Task: estimate the binary-encounter-Bethe (BEB) theory on G0W0 levels//ωB97X-D3(BJ) result for gaseous OBr2 (name: oxygen dibromide) (remark: not checked against measurements).
Answer: electron kinetic energy at the ionisation cross-section peak (E$_{peak}$) 70 eV